Formula, Space group, Method, Energy of mixing from ZnO and CdO in the F-43m structure [meV/atom]
tetragonal ordered Zn₀.₅Cd₀.₅O, P4̄m2, GGA-PBE, 22.33